Simulation summary

[r2SCAN-D4//ωB97X-D3(BJ)] gas-phase ligand exchange Pt(MeCp)(CH3)3 + BH3 → PtH(MeCp)(CH3)2 + BH2CH3 (remark: not checked against measurements): Δ‡H at 298 K (singlet PES, referenced to separated reactants) = 41.4 kJ/mol
[CCSD(T)//PBE0-D3(BJ)] gas-phase reaction AsCl3 + H2O → AsCl2(OH) + HCl (remark: not checked against measurements; the barrier from the reactants' complex may be much higher): apparent enthalpy barrier of the single step at 298 K, relative to infinitely separated reactants = 70.6 kJ/mol
[PBE0-D3(BJ)//ωB97X-D3(BJ)] VOCl3 + SiH4 → VH(SiH3O)Cl3 (addition, gas phase) (remark: not checked against measurements): Δ‡H at 298 K (singlet PES, referenced to separated reactants) = 95.4 kJ/mol
[ωB97M-V//PBE0-D3(BJ)] the gas-phase reaction Sc(NEtMe)3 → ScH(NEtMe)2 + MeN=CHMe (remark: not checked against measurements; the saddle lies below the separated products): enthalpy of activation at 298 K (one step) = 86.7 kJ/mol, single-step Gibbs free energy barrier at 298 K and 1 bar = 88 kJ/mol, single-step Gibbs free energy barrier at 500 K and 1 bar = 89 kJ/mol, single-step Gibbs free energy barrier at 700 K and 1 bar = 90 kJ/mol